r2SCAN+rVV10 run on otherwise hydrogen-terminated Ge(001) 2x1 surface, reaction Ga(C2H5)2* → GaH(C2H5)* + C2H4(g) (β-hydride elimination; the group's β H atom goes to the Ga atom that bore the alkyl) at the two atoms of one dimer (Ge-Ga(C2H5)2 and Ge-H), 2.56 nm² supercell finished: d(H–Ga) at the TS (bond formed) = 1.66 Å, d(C–H) at the TS (bond cleaved) = 1.70 Å, R(Ga-C) in the transition-state geometry, shorter of the two bonds broken = 2.14 Å, R(Ga-C) in the transition-state geometry, longer of the two bonds broken = 2.29 Å, lower bound on the imaginary mode frequency at the first-order saddle point = 732 cm^-1